First-principles data

monoclinic Al8LaZr (C2/m) was studied in r²SCAN, where its average distance from the La site to its 20 nearest neighbors equals 3.566 Å.